DFT results

PBE0-D3(BJ)/SMD//B3LYP-D4 predicts that reaction of aqueous OH⁻ with the SiF3–SbH2 cluster (Sb-doped Si model) breaking the Si–Sb bond (associative pathway, 3 additional explicit waters, etchant concentration 1 mol/L) (remark: this method missed its lab check; the change with temperature is unreliable) has a log10(k_Eyring/s⁻¹) per bond at 80 °C with 1 mol/L etchant of 6.1.
r2SCAN+rVV10 gives a free-standing (010) film of 10 cation layers cut from θ (C2/m) Al2O3 (indexed on a 11.8 × 2.9 × 5.6 Å cell, with 3 HF taken up on each face per 64 Å² cell) (remark: not checked against measurements; sensitive to the arrangement of H) an absolute difference in E_vac between the top and bottom surfaces of 0.00 eV and a change in ionization potential relative to the bare film (from the bulk VBM, averaged over both surfaces) of -0.22 eV.
TASK predicts that a vacant Ge site near the interface between a SiO2 layer and the underlying Si0.5Ge0.5(001) held at the in-plane lattice constant of Si (at a depth of 9.0 Å in the Si0.5Ge0.5 from interface 2, with 2 Ge + 2 Si as nearest neighbors) (remark: one site in one model; one charge is only metastable; a nearby site is lower; a lower state of another sort isn't counted; the same calculation in HSE06 missed its lab check) has an Et − Ev (+1/0), Si0.5Ge0.5 of -0.41 eV.
r2SCAN on HSE06 geometries gives Al on Hf's site next to Nb on Hf's site in monoclinic HfO2 (space group P21/c) (charge +1, spin 1/2, about C1 symmetry, nucleus: Al with 6 O at 1.84 to 2.09 Å, part of the defect, 2.07 Å from the atom with the most spin) (remark: a lower, rearranged state exists) a Voronoi atomic spin population ρ of -0.009 electrons.